Computed values

PET-OMat-S (machine-learned potential) predicts that monoclinic Co<sub>2</sub>In<sub>2</sub>Pd<sub>3</sub> [C2/m] ((100) in-plane biaxial strain of -3%) has an E<sub>strain</sub> of 11.78 meV per atom and an average in-plane normal stress (+ tensile, − compressive) of -4.346 GPa.
CHGNet 0.3.0 (machine-learned potential) gives cubic CInYb<sub>3</sub> [Pm-3m] (-1.5% strain along [111], no Poisson relaxation) an E<sub>strain</sub> of 1.327 meV per atom and a uniaxial tensile stress (negative in compression) of -1.084 GPa.
rSCAN gives scheelite-type potassium pertechnetate ((001) in-plane biaxial strain of -0.8%) an E<sub>strain</sub> of 0.474 meV per atom and an average in-plane normal stress (+ tensile, − compressive) of -0.372 GPa.
HSE06 predicts that tetragonal Ag<sub>5</sub>Au<sub>2</sub> [I4/mmm] (+2% biaxial strain parallel to (100), zero out-of-plane strain) has an E<sub>strain</sub> of 9.683 meV per atom and an average in-plane normal stress (+ tensile, − compressive) of 4.153 GPa.